Simulation summary

Compound, Space group, Functional, Result
Ti4Au3Al2, C2/m, r²SCAN, mean Bader charge (Ti) 1.04 e; mean Bader charge (Au) -1.97 e; mean Bader charge (Al) 0.86 e
ZnSc6Se3S2, C2/m, r²SCAN, quadrupole coupling size (S) 0.139 MHz; highest NQR line (S) 0.074 MHz